Task: estimate the r²SCAN result for AuAgMgSr (R3m).
Answer: absorption cross section per unit volume of a small sphere in water from 400 to 700 nm 37 μm²/μm³ and absorption cross section per unit volume of a small sphere in water from 700 to 1350 nm 5.6 μm²/μm³

Task: estimate the r²SCAN result for Au$_{4}$Sr$_{2}$Ba$_{3}$ (C2/m).
Answer: absorption cross section per unit volume of a small sphere in water from 400 to 700 nm 64 μm²/μm³ and absorption cross section per unit volume of a small sphere in water from 700 to 1350 nm 6.7 μm²/μm³

Q: What does r²SCAN give for Ag$_{4}$Pt$_{5}$ (I4/mmm)?
A: The absorption cross section per unit volume of a small sphere in water from 400 to 700 nm is 18 μm²/μm³ and the absorption cross section per unit volume of a small sphere in water from 700 to 1350 nm is 3.2 μm²/μm³.

Q: What does r²SCAN give for AuPdFe (I4mm)?
A: The absorption cross section per unit volume of a small sphere in water from 400 to 700 nm is 17 μm²/μm³ and the absorption cross section per unit volume of a small sphere in water from 700 to 1350 nm is 4.4 μm²/μm³.

Task: estimate the r²SCAN result for B2 CoZr (Pm$\bar{3}$m).
Answer: absorption cross section per unit volume of a small sphere in water from 400 to 700 nm 11 μm²/μm³ and absorption cross section per unit volume of a small sphere in water from 700 to 1350 nm 7.4 μm²/μm³

Q: What does r²SCAN give for Ir$_{2}$MnCr (P4/mmm)?
A: The absorption cross section per unit volume of a small sphere in water from 400 to 700 nm is 6.8 μm²/μm³ and the absorption cross section per unit volume of a small sphere in water from 700 to 1350 nm is 3.7 μm²/μm³.

Task: estimate the r2SCAN+rVV10 result for La$_{4}$Sr$_{2}$P$_{3}$O$_{2}$ (I4/mmm).
Answer: absorption cross section per unit volume of a small sphere in water from 400 to 700 nm 9.1 μm²/μm³ and absorption cross section per unit volume of a small sphere in water from 700 to 1350 nm 13 μm²/μm³

Q: What does r²SCAN give for La2Ag6Al3 (P-62m)?
A: The absorption cross section per unit volume of a small sphere in water from 400 to 700 nm is 24 μm²/μm³ and the absorption cross section per unit volume of a small sphere in water from 700 to 1350 nm is 4.3 μm²/μm³.